ωB97X-D3(BJ) run on gaseous NbCl5(SMe2)⁺, doublet, in loosely held pieces, cation of: pentachloro(dimethyl sulfide)niobium (remark: DFT may falsely share the charge between the ion's pieces) finished: Hirshfeld charge on Nb = 0.76 e, lowest Hirshfeld (stockholder) charge at any one chlorine centre = -0.16 e, highest q_Hirshfeld among the Cl atoms = -0.05 e, Hirshfeld spin population on the Nb atom = 0.01, lowest Hirshfeld spin population among the chlorine atoms = 0.00, highest Hirshfeld atomic spin density on any Cl atom = 0.22